Calculated properties

TiTaN2 in I4_1/amd, #141, F_i diffusion, at the highest saddle for diffusion within the (001) plane, F next to 1 Ti and 1 Ta and 2 N, host N displaced off the lattice sites by r2SCAN meta-GGA (remark: the real crystal is probably full of vacancies, unlike this ideal one) => closest F-Ti contact 1.86 Å, closest F-Ta contact 1.98 Å, closest F-N contact 2.01 Å, F offset from the closest perfect-lattice N position (a vacancy) 1.25 Å, jump length λ of the fluorine atom 2.16 Å